{"formula": "cubic cobalt monosilicide", "sg": "#198", "case": "Si on Co's site paired with one Co vacancy", "xc": "PBEsol + transition-state theory with r²SCAN vibrations", "remark": "the same calculation in r2SCAN missed its lab check on diffusion in compounds", "log10 of the defect's own diffusion coefficient in cm²/s at 300 °C": -30.0}
{"formula": "cubic Al1 Os1", "sg": "#221", "case": "Os-Al divacancy", "xc": "r²SCAN + transition-state theory with r²SCAN vibrations", "remark": "this method missed its lab check on diffusion in compounds; its lowest form is 2 × Os vacancy plus Os on Al's site; a lower path may exist; uses lower magnetic states in which it wasn't relaxed; an unusually large prefactor, for which the harmonic approximation is untested", "log10 of the defect's own diffusion coefficient in cm²/s at 300 °C": -27.1}